Computed values

With r²SCAN, we obtain for Ca3YS4 in Pmmm a states at the Fermi level per eV per atom of its element (Ca 3d) of 0.23, a states at the Fermi level per eV per atom of its element (Y 4d) of 0.98 and a states at the Fermi level per eV per atom of its element (S 3p) of 0.039.
With r²SCAN, we obtain for AuCu7Pt4 in P-3m1 a states at the Fermi level per eV per atom of its element (Pt 5d) of 0.51, a states at the Fermi level per eV per atom of its element (Cu 3d) of 0.10 and a states at the Fermi level per eV per atom of its element (Au 5d) of 0.096.